Compound; Symmetry; System; Method; Remark; Result
rhombohedral Mn₃CoSi₄; R3; -; PBEsol; -; "weighted surface energy of the Wulff shape 2.531 J m⁻²; flatness of the equilibrium crystal shape 1; elongation ratio of the Wulff shape 1.01; equilibrium crystal shape (ECS) sphericity Ψ 0.96; nanoparticle formation energy (size 5 nm) -0.342 eV/atom"
orthorhombic MgHg₂Se₃; Imm2; -; r2SCAN+rVV10; -; "G 14 GPa; Young's modulus of elasticity 38 GPa"
orthorhombic GdNiC₂(111) slab; Amm2; -; RPBE; on the GdNi side of (111), next to Gd and Ni; dissociative chemisorption energy of H₂ with fragments on neighbouring sites at the RPBE level -0.57 eV
Sc3VO6; R-3; -; r2SCAN+U; -; energy to create one oxygen vacancy on a crystal facet 5.49 eV
Mg2ZnTe3; Cc; -; r2SCAN+rVV10; no self-trapped carrier was found; hole self-trapping energy 0.00 eV
Y2AgTe; R-3m; -; r2SCAN+rVV10; -; formation energy per atom -0.84 eV/atom
KTl2BS3; P21/m; -; r2SCAN+rVV10; -; theoretical smallest direct band-gap energy E_g,dir 1.60 eV
cubic PtSnS; P2₁3; -; HSE06 with spin-orbit coupling where it matters, averaged at 300 K, over all directions; -; average effective mass of holes with the HSE06 hybrid functional 0.36 m₀
BaPtAs; P213; (502) surface; r2SCAN; -; surface energy σ 0.65 J m⁻²
Sr3Ag3In8; Immm; -; r2SCAN+rVV10; -; volume 25.3 Å3/atom
hexagonal Sr₂Pt₇Ga₁₂; P6̄; Neᵢ center; r2SCAN; -; "ΔV on adding one Ne atom 30.8 Å³; Δμ_tot of the cell upon incorporation of a single Ne atom 0.00 μB"
Sr2GaSbO6; I4/m; (110) surface; r2SCAN; -; surface energy σ 1.35 J m⁻²
orthorhombic Hf₂Ti₃Ge₄(101) slab; Pnma; -; r2SCAN; -; surface energy σ 1.87 J m⁻²
trigonal HfZr₂N₃; P3̄m1; -; r2SCAN; -; "mass density 9.37 g/cc; ΔE vs. competing phases 37 meV atom⁻¹; E_coh 7.29 eV/atom; electronic density of states at the Fermi level N(E_F) 0.31 per eV per atom"
trigonal K₁₆Na₁₆TiO₃(TeO₃)₁₅; P3; -; r2SCAN; -; formation energy per atom -1.64 eV/atom
Co2Cu3; R-3m; -; r2SCAN; -; net spin moment 0.00 μB/atom